r²SCAN run on tetragonal Al2Ru2Sc in P4/mbm finished: Sc 3d orbital occupancy per atom = 1.8, occupied Sc 3d band center relative to the Fermi level = -2.32 eV, Ru 4d orbital occupancy per atom = 7.7, occupied Ru 4d band center relative to the Fermi level = -2.19 eV, Al 3p orbital occupancy per atom = 2.1, occupied Al 3p band center relative to the Fermi level = -3.45 eV